Formula & System & Functional & Remark & Result \\
\hline
amorphous In-Ga-Zn-O (In:Ga:Zn = 1:3:6) & O atom (bonded to 2 Ga and 2 Zn at 1.90 to 2.21 Å), defect-free, quenched sample 4 & r2SCAN with semicore states & such values missed their lab check; a learned potential made the glass & ¹⁷O quadrupolar coupling constant C_Q 4.21 MHz \\
amorphous In-Ga-Zn-O (In:Ga:Zn = 1:1:2) & O atom (bonded to 2 Ga and 1 Zn; to 1 In, 2 Ga and 1 Zn without the defect; 2.57 Å from the defect) at interstitial H (charge +1; as a hydroxyl; nearest metals Zn at 2.3 Å, Zn at 2.6 Å, Zn at 2.6 Å, In at 2.7 Å and In at 2.8 Å) & HSE06 on r2SCAN geometries & such values missed their lab check; a learned potential made the glass & ¹⁷O quadrupolar coupling constant C_Q 4.55 MHz \\
a-InGaZnO$_{4}$ at a low density of 4.75 g/cm³ & O atom (bonded to 1 In, 1 Ga and 1 Zn at 1.87 to 2.10 Å), defect-free, quenched sample 7 & r2SCAN with semicore states & such values missed their lab check; a learned potential made the glass & ¹⁷O quadrupolar coupling constant C_Q 4.97 MHz \\
non-crystalline In-Ga oxide of metal composition In:Ga = 1:1 & O atom (bonded to 1 In and 2 Ga at 1.82 to 2.16 Å) (the lower in coupling of 2 such), defect-free, quenched sample 1 & HSE06 on r2SCAN geometries & such values missed their lab check; a learned potential made the glass & ¹⁷O quadrupolar coupling constant C_Q 5.12 MHz \\
amorphous In-Ga-Zn-O (In:Ga:Zn = 4:1:1) & O atom (bonded to 3 In and 1 Zn; 3.77 Å from the defect) at an O vacancy (charge 0; the missing O was bonded to 2 In, 1 Ga and 1 Zn; nearest metals Ga at 1.3 Å, In at 2.0 Å, In at 2.4 Å, Zn at 2.5 Å and In at 3.5 Å) & DFT (r2SCAN) & such values missed their lab check; a learned potential made the glass & ¹⁷O quadrupolar coupling constant C_Q 3.05 MHz; EFG asymmetry parameter η 0.82 \\
non-crystalline In-Ga oxide of metal composition In:Ga = 3:1 & O atom (bonded to 4 In; 3.49 Å from the defect) at interstitial H (charge -1; as H on metal; nearest metals In at 1.8 Å, In at 2.1 Å, In at 3.1 Å, In at 3.5 Å and In at 3.7 Å) & DFT (r2SCAN) & such values missed their lab check; a learned potential made the glass; usually not the lowest form at this charge & ¹⁷O quadrupolar coupling constant C_Q 1.60 MHz; EFG asymmetry parameter η 0.87 \\
amorphous In-Ga-Zn-O (In:Ga:Zn = 1:4:1) & O atom (bonded to 1 In and 1 Ga at 1.80 to 2.03 Å), defect-free, quenched sample 2 & HSE06 on r2SCAN geometries & such values missed their lab check; a learned potential made the glass & ¹⁷O quadrupolar coupling constant C_Q 5.40 MHz \\
amorphous In-Ga-Zn oxide (In:Ga:Zn = 1:3:2) & O atom (bonded to 2 Ga and 1 Zn at 1.85 to 2.04 Å) (the higher in coupling of 2 such), defect-free, quenched sample 7 & HSE06 on r2SCAN geometries & such values missed their lab check; a learned potential made the glass & ¹⁷O quadrupolar coupling constant C_Q 4.38 MHz \\
amorphous In-Ga-Zn oxide (In:Ga:Zn = 4:2:3) & O atom (bonded to 2 In, 1 Ga and 1 Zn; to 1 In, 1 Ga and 1 Zn without the defect; 2.92 Å from the defect) at interstitial H (charge +1; as a hydroxyl; nearest metals Zn at 2.3 Å, In at 2.6 Å, In at 2.6 Å, Zn at 2.6 Å and In at 3.0 Å) & DFT (r2SCAN) & such values missed their lab check; a learned potential made the glass; the structure isn't a minimum in HSE06; includes a lasting rearrangement of the glass & ¹⁷O quadrupolar coupling constant C_Q 1.85 MHz; EFG asymmetry parameter η 0.61 \\
amorphous In-Zn oxide (In:Zn = 2:1) & O atom (bonded to 2 In and 2 Zn at 1.92 to 2.39 Å), defect-free, quenched sample 1 & HSE06 on r2SCAN geometries & such values missed their lab check; a learned potential made the glass & ¹⁷O quadrupolar coupling constant C_Q 1.52 MHz \\
amorphous In-Ga-Zn oxide (In:Ga:Zn = 5:1:3) & O atom (bonded to 3 In and 1 Zn; 3.24 Å from the defect) at interstitial H (charge -1; as a hydroxyl; nearest metals In at 2.5 Å, In at 2.6 Å, In at 2.6 Å, In at 2.7 Å and Zn at 3.4 Å) & DFT (r2SCAN) & such values missed their lab check; a learned potential made the glass; it may ionize in a larger cell; metals trap two of the electrons, and in HSE06 such forms are almost never as stable as charge +1; includes a lasting rearrangement of the glass & ¹⁷O quadrupolar coupling constant C_Q -2.46 MHz; EFG asymmetry parameter η 0.33 \\
amorphous In-Ga-Zn-O (In:Ga:Zn = 3:1:2) & O atom (bonded to 2 In and 2 Zn; 3.62 Å from the defect) at an O vacancy (charge 0; the missing O was bonded to 2 In, 1 Ga and 1 Zn; nearest metals In at 1.5 Å, In at 1.7 Å, Ga at 2.3 Å, Zn at 2.9 Å and Ga at 3.4 Å) & DFT (r2SCAN) & such values missed their lab check; a learned potential made the glass; includes a lasting rearrangement of the glass & ¹⁷O quadrupolar coupling constant C_Q 2.64 MHz; EFG asymmetry parameter η 0.60 \\
non-crystalline In-Zn oxide of metal composition In:Zn = 1:3 & O atom (bonded to 1 In and 3 Zn; 3.44 Å from the defect) at an O vacancy (charge +2; the missing O was bonded to 3 In and 1 Zn; nearest metals In at 2.0 Å, In at 2.2 Å, In at 2.6 Å, Zn at 2.8 Å and Zn at 2.9 Å) & HSE06 on r2SCAN geometries & such values missed their lab check; a learned potential made the glass; includes a lasting rearrangement of the glass & ¹⁷O quadrupolar coupling constant C_Q 3.83 MHz \\
non-crystalline Ga-Zn oxide of metal composition Ga:Zn = 1:1 & O atom (bonded to 2 Ga and 1 Zn; 2.79 Å from the defect) at an O vacancy holding one H (charge -1; as H on metal; the missing O was bonded to 2 Ga and 2 Zn; nearest metals Ga at 1.3 Å, Zn at 1.8 Å, Zn at 2.1 Å, Zn at 3.2 Å and Zn at 3.4 Å) & DFT (r2SCAN) & such values missed their lab check; a learned potential made the glass; metals trap two of the electrons, and in HSE06 such forms are almost never as stable as charge +1; the sign means little, as η is near 1 & ¹⁷O quadrupolar coupling constant C_Q 4.73 MHz; EFG asymmetry parameter η 0.92 \\
amorphous In-Ga-Zn-O (In:Ga:Zn = 2:2:1) & O atom (bonded to 1 In, 1 Ga and 1 Zn at 1.83 to 2.13 Å), defect-free, quenched sample 8 & DFT (r2SCAN) & such values missed their lab check; a learned potential made the glass & ¹⁷O quadrupolar coupling constant C_Q 5.99 MHz; EFG asymmetry parameter η 0.42 \\
amorphous Ga-Zn oxide (Ga:Zn = 5:1) & O atom (bonded to 4 Ga at 1.84 to 2.30 Å), defect-free, quenched sample 2 & DFT (r2SCAN) & such values missed their lab check; a learned potential made the glass & ¹⁷O quadrupolar coupling constant C_Q 2.72 MHz; EFG asymmetry parameter η 0.32 \\
amorphous In-Ga-Zn-O (In:Ga:Zn = 10:1:1) & O atom (bonded to 4 In; 3.15 Å from the defect) at an O vacancy (charge 0; the missing O was bonded to 3 In; nearest metals In at 1.8 Å, In at 1.8 Å, In at 3.0 Å, In at 3.2 Å and In at 3.5 Å) & HSE06 on r2SCAN geometries & such values missed their lab check; a learned potential made the glass & ¹⁷O quadrupolar coupling constant C_Q 3.46 MHz \\
glassy In$_{2}$O$_{3}$ & O atom (bonded to 4 In; 2.66 Å from the defect) at an O vacancy (charge 0; the missing O was bonded to 4 In; nearest metals In at 1.6 Å, In at 2.1 Å, In at 2.1 Å and In at 2.7 Å) & DFT (r2SCAN) & such values missed their lab check; a learned potential made the glass; it may ionize in a larger cell & ¹⁷O quadrupolar coupling constant C_Q 1.64 MHz; EFG asymmetry parameter η 0.33 \\
amorphous In-Ga-Zn-O (In:Ga:Zn = 3:1:1) & O atom (bonded to 3 In and 1 Ga; 3.32 Å from the defect) at an O vacancy (charge +2; the missing O was bonded to 3 In; nearest metals In at 2.6 Å, In at 2.6 Å, In at 2.7 Å, In at 3.1 Å and In at 3.5 Å) & DFT (r2SCAN) & such values missed their lab check; a learned potential made the glass & ¹⁷O quadrupolar coupling constant C_Q -1.69 MHz; EFG asymmetry parameter η 0.41 \\
non-crystalline In-Ga oxide of metal composition In:Ga = 2:1 & O atom (bonded to 4 In at 2.13 to 2.31 Å), defect-free, quenched sample 1 & DFT (r2SCAN) & such values missed their lab check; a learned potential made the glass & ¹⁷O quadrupolar coupling constant C_Q -2.74 MHz; EFG asymmetry parameter η 0.73 \\
amorphous In-Ga-Zn oxide (In:Ga:Zn = 2:1:1) & O atom (bonded to 1 In, 1 Ga and 1 Zn; 2.72 Å from the defect) at an O vacancy holding one H (charge -1; as H on metal; the missing O was bonded to 1 In and 2 Ga; nearest metals Ga at 1.9 Å, In at 2.0 Å, Ga at 2.7 Å, Zn at 3.1 Å and Zn at 3.3 Å) & LAK on r2SCAN geometries & such values missed their lab check; a learned potential made the glass; it may ionize in a larger cell; metals trap two of the electrons, and in HSE06 such forms are almost never as stable as charge +1 & ¹⁷O quadrupolar coupling constant C_Q 4.69 MHz \\
amorphous In-Ga-Zn-O (In:Ga:Zn = 2:1:2) & O atom (bonded to 4 In; 3.62 Å from the defect) at interstitial H (charge -1; as H on metal; nearest metals Zn at 1.8 Å, In at 1.8 Å, Zn at 3.0 Å, Ga at 3.0 Å and In at 3.0 Å) & LAK on r2SCAN geometries & such values missed their lab check; a learned potential made the glass; usually not the lowest form at this charge; includes a lasting rearrangement of the glass & ¹⁷O quadrupolar coupling constant C_Q -2.80 MHz \\
non-crystalline In-Zn oxide of metal composition In:Zn = 1:2 & O atom (bonded to 2 In and 2 Zn at 1.99 to 2.23 Å) (the lower in coupling of 2 such), defect-free, quenched sample 1 & r2SCAN with semicore states & such values missed their lab check; a learned potential made the glass & ¹⁷O quadrupolar coupling constant C_Q -1.94 MHz \\
non-crystalline In-Ga oxide of metal composition In:Ga = 1:2 & O atom (bonded to 2 In and 1 Ga at 1.88 to 2.33 Å), defect-free, quenched sample 2 & r2SCAN with semicore states & such values missed their lab check; a learned potential made the glass; the sign means little, as η is near 1 & ¹⁷O quadrupolar coupling constant C_Q 4.85 MHz \\
amorphous In-Ga-Zn-O (In:Ga:Zn = 2:3:1) & O atom (bonded to 1 In and 2 Ga; 2.35 Å from the defect) at an O vacancy holding one H (charge -1; as H on metal; the missing O was bonded to 1 In and 2 Ga; nearest metals Ga at 1.6 Å, Ga at 2.2 Å, In at 2.5 Å, Ga at 2.7 Å and Ga at 3.5 Å) & DFT (r2SCAN) & such values missed their lab check; a learned potential made the glass; it may ionize in a larger cell; metals trap two of the electrons, and in HSE06 such forms are almost never as stable as charge +1 & ¹⁷O quadrupolar coupling constant C_Q 5.65 MHz; EFG asymmetry parameter η 0.28 \\
non-crystalline Ga-Zn oxide of metal composition Ga:Zn = 1:5 & O atom (bonded to 4 Zn; 3.00 Å from the defect) at an O vacancy holding one H (charge -1; as H on metal; the missing O was bonded to 1 Ga and 2 Zn; nearest metals Zn at 1.8 Å, Zn at 2.1 Å, Zn at 2.7 Å, Zn at 2.7 Å and Ga at 2.9 Å) & HSE06 on r2SCAN geometries & such values missed their lab check; a learned potential made the glass; metals trap two of the electrons, and in HSE06 such forms are almost never as stable as charge +1 & ¹⁷O quadrupolar coupling constant C_Q 1.33 MHz \\
amorphous In-Ga-Zn-O (In:Ga:Zn = 1:2:1) & O atom (bonded to 1 In, 2 Ga and 1 Zn; 3.45 Å from the defect) at an O vacancy holding one H (charge -1; as H on metal; the missing O was bonded to 1 Ga and 3 Zn; nearest metals Zn at 1.7 Å, Zn at 1.8 Å, Zn at 2.3 Å, Ga at 2.8 Å and In at 3.5 Å) & LAK on r2SCAN geometries & such values missed their lab check; a learned potential made the glass; metals trap two of the electrons, and in HSE06 such forms are almost never as stable as charge +1; the sign means little, as η is near 1 & ¹⁷O quadrupolar coupling constant C_Q -1.32 MHz \\
amorphous In-Ga-Zn oxide (In:Ga:Zn = 1:1:4) & O atom (bonded to 1 In, 1 Ga and 1 Zn; 3.03 Å from the defect) at an O vacancy holding two H (charge 0; as two H on metals; the missing O was bonded to 2 Ga and 1 Zn; nearest metals Zn at 1.9 Å, Ga at 1.9 Å, Ga at 2.1 Å, Ga at 3.0 Å and Ga at 3.1 Å) & DFT (r2SCAN) & such values missed their lab check; a learned potential made the glass; includes a lasting rearrangement of the glass & ¹⁷O quadrupolar coupling constant C_Q 5.64 MHz; EFG asymmetry parameter η 0.13 \\
amorphous In-Ga-Zn-O (In:Ga:Zn = 5:1:6) & O atom (bonded to 3 In and 1 Zn; 2.58 Å from the defect) at an O vacancy holding one H (charge +1; as H on metal; the missing O was bonded to 1 In, 1 Ga and 1 Zn; nearest metals Zn at 1.8 Å, Ga at 2.0 Å, In at 2.7 Å, Zn at 3.3 Å and Zn at 3.4 Å) & HSE06 on r2SCAN geometries & such values missed their lab check; a learned potential made the glass & ¹⁷O quadrupolar coupling constant C_Q -1.51 MHz \\
non-crystalline In-Zn oxide of metal composition In:Zn = 1:1 & O atom (bonded to 4 In; 3.81 Å from the defect) at an O vacancy holding one H (charge +1; as H on metal; the missing O was bonded to 3 In and 1 Zn; nearest metals Zn at 2.0 Å, In at 2.2 Å, In at 2.2 Å, In at 2.7 Å and Zn at 3.3 Å) & HSE06 on r2SCAN geometries & such values missed their lab check; a learned potential made the glass & ¹⁷O quadrupolar coupling constant C_Q -1.74 MHz \\